First-principles data

We ran r2SCAN on a (001) slab of TaLaO4 (space group Pbca, #61) and found that its surface energy γ is 0.94 J m⁻².
We ran r2SCAN on a (10-10) slab of Ta4CN3 (space group P63/mmc, #194) and found that its surface energy γ is 2.82 J m⁻².
When the (101) surface of HfFeCo (space group Imma) is calculated with r2SCAN, the surface energy γ is 2.66 J m⁻².
We ran r²SCAN+rVV10 on a (101) slab of W2TaKTe3 (space group P21/m, #11) and found that its surface energy γ is 0.33 J m⁻².